First-principles data

r2SCAN on r2SCAN+rVV10 geometries gives an F atom (in a molecule with no bond to the surface; bonded to I; F-I 1.83 Å) of intact adsorbed IF5 on (101)-oriented α-cristobalite SiO₂ with a single-silanol surface concentration of 4.9 × 10¹⁴ cm⁻² (adsorbed at a surface density of 0.61 × 10¹⁴ per cm²) a ground-state Bader charge of F of -0.58 e. r2SCAN predicts that a Zn atom (bonded to 4 O; 3.97 Å from the defect) at an O vacancy holding one H (charge -1; as H on metal; the missing O was bonded to 2 Ga and 1 Zn; nearest metals Ga at 1.4 Å, Ga at 1.6 Å, Zn at 1.7 Å, Zn at 3.2 Å and Zn at 3.3 Å) in amorphous oxide of Ga and Zn in the atomic ratio 1:5 (remark: such values missed their lab check; a learned potential made the glass; it may ionize in a larger cell; metals trap two of the electrons, and in HSE06 such forms are almost never as stable as charge +1) has a ⁶⁷Zn quadrupole coupling constant (C_Q) of 20.1 MHz and an EFG asymmetry parameter η of 0.59. r2SCAN+rVV10 gives a C atom (bonded to 3 H and F) of intact adsorbed CH3F on clean α-Al₂O₃(0001) (adsorbed at a surface density of 0.73 × 10¹⁴ per cm²) a d_min(C–H) of 1.08 Å, a C-H bond length (max) of 1.09 Å, a length of the C–F bond of 1.46 Å and a height relative to the topmost heavy atom of the surface before adsorption of 2.6 Å. DD-r2SCAN gives a nearest-neighbor Nb_{Hf}–C_{O} pair in monoclinic HfO₂ (most stable geometry for each charge state) (remark: its two charges lie on unlike sites or axes; not checked against measurements) a transition level ε(2+/-) measured from the VBM of 3.11 eV, a pressure dependence of the (+2/-1) level above EV, d(ET − EV)/dP of 8 meV/GPa and a pressure coefficient of the depth of the (+2/-1) charge transition level below the conduction band edge of 0 meV/GPa. LAK on r2SCAN geometries gives a Zn atom (bonded to 5 O; 2.62 Å from the defect) at an O vacancy (charge +2; the missing O was bonded to 4 Zn; nearest metals Zn at 2.2 Å, Zn at 2.6 Å, Zn at 2.8 Å, Ga at 3.1 Å and Zn at 3.3 Å) in amorphous Ga-Zn oxide (Ga:Zn = 1:2) (remark: such values missed their lab check; a learned potential made the glass; includes a lasting rearrangement of the glass) a ⁶⁷Zn quadrupole coupling constant (C_Q) of 22.4 MHz. r2SCAN predicts that a nearest-neighbor Oᵢ–N_{Si} pair in diamond cubic Si (spin magnetic moments of 1 and 0 μB in charge states 0 and -1, respectively) (remark: such energies were too low in their lab check) has a vertical photoionization energy for electron emission from charge state -1 of 0.28 eV and an Eem for hole capture at q = -1 (vertical, if radiative) of 0.50 eV. RPBE//rev-vdW-DF2 predicts that (CH₃)₂NNH₂* → N(CH₃)₂* + NH₂* on PF₃-precovered Mo(110) (3.6 PF₃/nm²) (slab area 1.12 × 10⁻¹⁴ cm² per cell) has an activation energy from the adsorbed reactant of 0.44 eV and a transition-state destabilisation relative to the clean surface, both energies referenced to the gas (positive = less stable) of 0.05 eV. r2SCAN gives an O atom (bonded to 1 Ga and 2 Zn; to 1 Ga and 3 Zn without the defect; 2.53 Å from the defect) at an O vacancy (charge +2; the missing O was bonded to 1 Ga and 2 Zn; nearest metals Zn at 2.2 Å, Ga at 2.7 Å, Zn at 2.8 Å, Zn at 3.0 Å and Ga at 3.5 Å) in a-InGaZnO₄ obtained at a quenching rate of 3 K ps⁻¹ (remark: not checked against measurements; a learned potential made the glass; includes a lasting rearrangement of the glass; without the cell's charged background, about 0.2 eV higher per unit of positive charge; with the core hole its sign may differ) an O 1s XPS binding energy shift (initial-state approximation) referenced to the mean of all O sites in the defect-free film of 0.20 eV and an O 1s binding energy shift in the initial-state approximation, relative to the same atom without the defect of 0.18 eV. r2SCAN-D4/SMD//B3LYP-D4 predicts that the wet-etch step in which H₃PO₄ in water breaks the Si-O bond of the SiO₂ cluster model Si(OH)₂F-OSiH₃ (extra explicit waters: 4, etchant: 1 M, mechanism: associative) (remark: this method missed its lab check) has a Gibbs energy of activation at 25 °C taken as the largest increase from the reactants or any preceding minimum of 56.2 kJ mol⁻¹ and a decadic logarithm of the Eyring–Polanyi rate per bond in s⁻¹ at 25 °C with etchant at 1 mol dm⁻³ of 2.9. PBEsol predicts that adsorbed atomic O on the (110) surface of NiAl (Pm-3m) (unreconstructed, with the step along [1-11], on the vicinal (5 4 -1) surface with terraces 10.5 Å wide, one O per 9.9 Å of step, with O at the step, bonded to 1 Al of the terrace, 1 Ni of the terrace and 1 Ni of the step's foot) has a height h above the ideal (unrelaxed) step edge of -0.91 Å, a lateral offset from the unrelaxed step edge toward the lower terrace of 2.87 Å and a shortest O-Al interatomic distance of 1.76 Å. r2SCAN ΔSCF predicts that an O atom (bonded to 1 Si at 1.62 Å, 1 Al at 1.82 Å and 1 Ti at 2.23 Å; bonded to the added Al; 2.2 Å into the amorphous SiO2 from the electrode's outer plane) at Al on N's site (2.0 Å into the amorphous SiO2 from the electrode's outer plane) in a stack of sandwich of non-crystalline SiO₂ between TiN(001) slabs (oxygen content raised by 1.7 atoms per nm²) (remark: atoms' shifts narrowly missed their lab check; one small model of the interface; atoms move off their sites; the shift's zero is unsure by a few tenths of an eV) has an O 1s core-level shift relative to the mean binding energy 3 to 5.5 Å from the metal in defect-free amorphous SiO₂ of -0.74 eV. HSE06 gives a nearest-neighbor N_{O}–Fe_{Ga} pair in monoclinic Ga₂O₃ (defect charge +1, electron spin 5/2, Ga site with 6 bonds to O averaging 2.00 Å plus O site with 3 bonds to Ga averaging 1.87 Å, symmetry close to Cs) a net spin magnetization summed over all Fe sites of 4.28 electrons, a net spin magnetization summed over all Ga sites of 0.04 electrons, a net spin magnetization summed over all N sites of 0.10 electrons and a net spin magnetization summed over all O sites of 0.59 electrons.